Calculated properties

Task: estimate the SevenNet-l3i5 (machine-learned potential) result for CsCl-type H4NF.
Answer: single-crystal elastic constant C11 95.58 GPa, single-crystal elastic constant C12 42.07 GPa and single-crystal elastic constant C44 -12.71 GPa

Task: estimate the r²SCAN+rVV10 result for the (100) surface of Ag2TeS (space group Cmc21) (8.9 Å film).
Answer: conduction band minimum below the vacuum level 4.01 eV

Task: estimate the GGA-PBEsol result for a neutral Mo-on-W antisite (MoW) (8-fold site) in Mo2W3Ta2 (space group C2/m) (pure-element reservoirs, 28-atom supercell).
Answer: ΔEf -0.04 eV

Q: What does r²SCAN+D3(BJ) give for a Zn dopant on an Ag site (ZnAg) (3-fold site) in Ag4TeO4S (space group P2_13) (1 out of 16) (remark: doubtful)?
A: The net magnetic moment of the simulation cell (spin only) is 0.926 μ_B.